Simulation summary

Within r2SCAN, La5PdAg2 [Pbam] is found to have a ΔE_f of -0.31 eV per atom.

RuIrSb6 [C2/m] was studied in r²SCAN+rVV10, where its ΔE_f equals -0.26 eV per atom.

Zn6Ga2Al [C2/m] was studied in r2SCAN, where its ΔE_f equals 0.07 eV per atom.

CsKCuBr4 [P21/m] was studied in r²SCAN+U+rVV10, where its ΔE_f equals -1.35 eV per atom.

Within r2SCAN, NaPdInF6 [P-31c] is found to have a ΔE_f of -2.37 eV per atom.

FeRh5Pt2 [I4/mmm] was studied in r2SCAN, where its ΔE_f equals -0.08 eV per atom.

RbK2GeF8 [P2/m] was studied in r2SCAN, where its ΔE_f equals -2.75 eV per atom.

Within r2SCAN, Ca3IrGa2 [Pnma] is found to have a ΔE_f of -0.54 eV per atom.

Within r2SCAN, SrYAl4 [F-43m] is found to have a ΔE_f of -0.39 eV per atom.

Within r²SCAN+rVV10, BaAgCrTe3 [P21/m] is found to have a ΔE_f of -0.89 eV per atom.

SrInGe [P63/mmc] was studied in r2SCAN, where its ΔE_f equals -0.58 eV per atom.

Within r2SCAN, MgTiB4 [P6/mmm] is found to have a ΔE_f of -0.62 eV per atom.